Computed values

DFT (LDA) gives AsBa2O6Sb in Fm-3m, no. 225 a directionally averaged hole effective mass (harmonic mean) of 0.557 m_0, an isotropic shear modulus μ (Hill approximation) of 79.46 GPa, a VRH-averaged elastic modulus E of 204.0 GPa, a frequency of the highest optical mode at Γ in the computed cell of 559.2 cm-1, a Voigt-Reuss-Hill Poisson ratio ν_VRH of 0.284 and a longitudinal sound speed in the polycrystalline material of 6.152 km/s.
DFT (r2SCAN) gives Mg3Te7Zn4 in R3m, no. 160 a directionally averaged hole effective mass (harmonic mean) of 0.351 m_0.
DFT (r2SCAN) gives MgY2SnO6 in R-3 a directionally averaged hole effective mass (harmonic mean) of 1.787 m_0.
TASK gives AgLiS in F-43m, no. 216 a directionally averaged hole effective mass (harmonic mean) of 0.391 m_0.
rVV10 gives Al2Sn4O11 in P-1 (remark: doubtful) a directionally averaged hole effective mass (harmonic mean) of 4.575 m_0.
DFT (LDA) predicts that Ga2Y3N5 in R3m has a directionally averaged hole effective mass (harmonic mean) of 4.187 m_0.
DFT (LDA) predicts that YScInN3 in Imm2 (remark: doubtful) has a directionally averaged hole effective mass (harmonic mean) of 0.602 m_0.
rSCAN gives SbVO4 in I41/amd a directionally averaged hole effective mass (harmonic mean) of 0.468 m_0.
DFT-PBEsol predicts that MgS3Te2Zn4 in Imm2, no. 44 has a directionally averaged hole effective mass (harmonic mean) of 0.573 m_0, an isotropic shear modulus μ (Hill approximation) of 24.33 GPa, a VRH-averaged elastic modulus E of 64.38 GPa, a Voigt-Reuss-Hill Poisson ratio ν_VRH of 0.323 and a longitudinal sound speed in the polycrystalline material of 4.518 km/s.
DFT-PBEsol predicts that In3Se2SF3 in R32 has a directionally averaged hole effective mass (harmonic mean) of 0.995 m_0.
hybrid DFT (HSE06) gives Ge5SrTe6 in C2/m, no. 12 (remark: doubtful) a directionally averaged hole effective mass (harmonic mean) of 0.152 m_0.
DFT (LDA) predicts that Al2GaNP2 in Imm2, no. 44 has a directionally averaged hole effective mass (harmonic mean) of 0.320 m_0, an isotropic shear modulus μ (Hill approximation) of 57.08 GPa, a VRH-averaged elastic modulus E of 146.9 GPa, a Voigt-Reuss-Hill Poisson ratio ν_VRH of 0.287 and an empirical-model Hv of 8.618 GPa.
EV93 gives Mg2V2O7 (magnesium pyrovanadate) in C2/m, no. 12 a directionally averaged hole effective mass (harmonic mean) of 2.439 m_0.
DFT (r2SCAN) gives B4InN3P2 in Imm2, no. 44 a directionally averaged hole effective mass (harmonic mean) of 0.449 m_0.
DFT-PBEsol predicts that Li2MgSe4Si in I-42m, no. 121 has a directionally averaged hole effective mass (harmonic mean) of 1.208 m_0, an isotropic shear modulus μ (Hill approximation) of 14.49 GPa, a VRH-averaged elastic modulus E of 38.52 GPa, an elastic modulus C11 of 55.15 GPa and an elastic modulus C12 of 37.03 GPa.
MGGAC predicts that Ca3Hf2O7 in I4/mmm, no. 139 has a directionally averaged hole effective mass (harmonic mean) of 1.402 m_0.
AM05 predicts that B3RbS5 in P1, no. 1 (remark: doubtful) has a directionally averaged hole effective mass (harmonic mean) of 2.729 m_0.
DFT (LDA) predicts that cesium silver bismuth chloride double perovskite has a directionally averaged hole effective mass (harmonic mean) of 0.398 m_0.
AM05 gives RbIBr2 (rubidium dibromoiodide) in R-3m, no. 166 a directionally averaged hole effective mass (harmonic mean) of 1.225 m_0, an isotropic shear modulus μ (Hill approximation) of 4.08 GPa, a VRH-averaged elastic modulus E of 10.93 GPa, an elastic modulus C11 of 20.81 GPa and an elastic modulus C12 of 11.12 GPa.
WC gives ClCs3F2 in P-3m1, no. 164 (remark: doubtful) a directionally averaged hole effective mass (harmonic mean) of 4.226 m_0.
DFT (LDA) predicts that MgZnSe2 in Pmn21 has a directionally averaged hole effective mass (harmonic mean) of 0.354 m_0.
hybrid DFT (HSE06) predicts that HgMnSeTe in Cm, no. 8 has a directionally averaged hole effective mass (harmonic mean) of 0.290 m_0 and a largest atomic spin magnetic moment of 4.588 μB.
DFT (r2SCAN) predicts that K3PSSe3 in Cm, no. 8 (remark: doubtful) has a directionally averaged hole effective mass (harmonic mean) of 2.859 m_0.
PBEsol+D3 predicts that H3LiOS in C2/m, no. 12 has a directionally averaged hole effective mass (harmonic mean) of 1.299 m_0 and a frequency of the highest optical mode at Γ in the computed cell of 3537 cm-1.
DFT (r2SCAN) gives AgAs2CuSr2 in P-6m2, no. 187 (remark: doubtful: the gap is so narrow that the bands may be inverted) a directionally averaged hole effective mass (harmonic mean) of 0.060 m_0.
DFT (r2SCAN) predicts that P2Te2O7 in C2/m (remark: doubtful) has a directionally averaged hole effective mass (harmonic mean) of 1.659 m_0.
DFT (r2SCAN) predicts that LuScTa2O8 in I-4m2 has a directionally averaged hole effective mass (harmonic mean) of 1.543 m_0.
r²SCAN+D3(BJ) gives CaS3 (calcium trisulfide) in Aea2, no. 41 a directionally averaged hole effective mass (harmonic mean) of 0.657 m_0.
DFT (r2SCAN) predicts that CdHgMgO4Zn in Cm, no. 8 (remark: doubtful: the gap is so narrow that the bands may be inverted) has a directionally averaged hole effective mass (harmonic mean) of 0.244 m_0.
DFT (r2SCAN) gives Pb2Cl5F in I4mm (remark: doubtful) a directionally averaged hole effective mass (harmonic mean) of 1.288 m_0.
r²SCAN+D3(BJ) predicts that Cl2INa in P63/mmc, no. 194 has a directionally averaged hole effective mass (harmonic mean) of 1.138 m_0.
DFT (r2SCAN) gives Fr2MoOBr5 in I4mm a directionally averaged hole effective mass (harmonic mean) of 2.623 m_0 and a largest atomic spin magnetic moment of 0.474 μB.